Crystal; Case; Theory; Remark; Result
amorphous InGaZnO4 with 6.9 OH per nm²; "reaction O-H* + O-MoO2Cl* → (O)2MoO2* + HCl (later ligand exchange; following O-H* + MoO2Cl2 → O-MoO2Cl* + HCl; the grafted Mo is bonded to one O and one OH of the surface), 1.16 nm² cell"; r2SCAN+rVV10; one patch of a glass that a learned potential made; "H-Cl distance at the transition state (a bond that the reaction forms) 1.72 Å; O-H distance at the transition state (a bond that the reaction breaks) 1.08 Å; Mo-Cl distance at the transition state (a bond that the reaction breaks) 3.50 Å; lower bound on the transition state's imaginary frequency 46 cm-1"
amorphous SiO2 with 4.1 OH per nm²; "reaction O-H* + O-HfCl3* → (O)2HfCl2* + HCl (later ligand exchange; following O-H* + HfCl4 → O-HfCl3* + HCl; the grafted Hf is bonded to one O and one OH of the surface), 1.45 nm² cell"; rev-vdW-DF2//r2SCAN+rVV10; "not checked against measurements; one patch of a glass that a learned potential made"; "reaction energy (to the separated products) 0.68 eV; reaction energy (to the adsorbed products, before desorption) 0.39 eV; desorption energy of the gaseous product 0.28 eV"